Calculated properties

crystal & space group & case & method & remark & result & experiment \\
\hline
Hf4WN4 & I4/m & +3.6% biaxial strain in the (100) plane & DFT-r2SCAN & doubtful & E_strained − E_unstrained 46.98 meV/atom & - \\
TlRuCrO6 & P312 & - & DFT-r2SCAN & - & crystallographic density Dx 7.145 g/cm^3; average nearest-neighbor distance 1.960 Å; a-axis lattice constant 5.086 Å; c 4.704 Å; average distance from the Ru site to its 6 nearest neighbors 1.933 Å & - \\
sulphur (S) & P3221 & +1.5% biaxial strain in the (11-20) plane & HSE06+D3 & - & calculated band gap Eg 3.28 eV & unstrained S (native sulfur, Fddd): band gap 2.6 eV (approximate) \\
Al5As4P & I-4 & - & GFN1-xTB (tight binding) & without LO-TO splitting & highest optical phonon frequency at Γ 400 cm^-1 & - \\
MgBeSi2As4 & I-4 & - & MACE-MPA-0 (machine-learned potential) & without LO-TO splitting & highest optical phonon frequency at Γ 456 cm^-1 & - \\
ZrW2TaSi4 & C2/m & - & DFT-PBEsol & - & crystallographic density Dx 10.05 g/cm^3; average nearest-neighbor distance 2.529 Å; a-axis lattice constant 8.313 Å; b 4.376 Å; c 6.914 Å; β (conventional cell) 98.74 deg & - \\
Cd7Se3Te4 & R3m & +2.4% shear strain between [1-100] and [0001] & DFT-PBEsol & doubtful: the gap is so narrow that the bands may be crossed or inverted & calculated band gap Eg 0.12 eV & - \\
C10H12P2O4 & P-1 & - & r²SCAN+D3(BJ) & - & formation energy per atom -0.29 eV atom⁻¹ & - \\